Computed values

NiSrH6 (R-3m, #166), (11-20) surface, 9.3-Å-thick slab by r2SCAN+rVV10 => surface energy 0.76 J/m²
Mg6RhAg2 (P-3m1), neutral Ag-on-Mg antisite (next to 4 Ag, 7 Mg and 3 Rh), 36-atom cell, from the pure elements by SevenNet-l3i5 (machine-learned potential) => defect formation energy 0.60 eV
GaIn4P4Sb (Imm2, #44) by PET-OMat-S+D3(BJ) (machine-learned potential) => bulk modulus 60 GPa
Ni4PtCo4 (I4/mmm, #139) by EAM (force field) (remark: without LO-TO splitting) => top optical phonon 282 cm⁻¹
Ta4C2SbAs (P-6m2, #187) by HSE => density of states within about 0.4 eV of the Fermi level 0.307 states/eV per atom
CrAg8 (I4/mmm), (001) surface, 4.1 Å film by PBEsol+DMFT => largest lasting moment of a d shell in the paramagnet 4.777 μB, largest instantaneous moment of a d shell 4.802 μB
full-Heusler GaCo2Ti, Nb substitutional on Ti (Nb_Ti), 1-in-8 replacement by GGA-PBEsol => density of states within about 0.4 eV of the Fermi level 0.574 states/eV per atom, spin polarisation near the Fermi level 40.30 %, net spin moment of the cell 8.932 μB, largest spin moment on one atom 0.647 μB
stibnite Sb2S3, W substitutional on Sb (W_Sb) (5-fold site), 1-in-16 replacement by mBEEF => net spin moment of the cell 3 μB, largest spin moment on one atom 1.933 μB
GaSc3, slab cut parallel to the (10-10) plane, approximately 11 Å thick, with Ti on the outermost Sc sites by HSE (remark: doubtful) => work function 3.41 eV
HfCu2Se3 (C2/m, #12), (110) surface, 11.2-Å-thick slab by r2SCAN+SOC (remark: doubtful: it includes the strain energy of another functional's geometry) => surface energy 0.55 J/m²
TaPd5Al (P4/mmm), neutral He interstitial, 28-atom cell by MS-B86bl => density of states within about 0.4 eV of the Fermi level 0.439 states/eV per atom
ordered Rb2S0.5Se0.5 (R-3m, #166), Ba substitutional on Rb (Ba_Rb) (10-fold site), 1-in-16 replacement by GGA-PBEsol (remark: doubtful) => net spin moment of the cell 0.250 μB, largest spin moment on one atom 0.018 μB
B20 CoSi (P213), Be substituting for Co, 1 in 16 by r²SCAN => calculated gap between filled and empty levels 0.000 eV
V2MoMn, (110) film, about 8 Å thick, with Fe for the outermost Mn by GGA-PBEsol => work function 4.74 eV
SnZrSe4 (Imm2, #44), freestanding sheet, 1-layer by vdW-DF2 (remark: doubtful) => electron affinity 5.10 eV
Ir3MnLa2Si4 (P-4m2, #115), neutral Ir monovacancy (V_Ir) (4-fold site), supercell of 30 atoms by MS1 => density of states within about 0.4 eV of the Fermi level 0.571 states/eV per atom, spin polarisation near the Fermi level -2.69 %, net spin moment of the cell 10.6 μB, largest spin moment on one atom 3.627 μB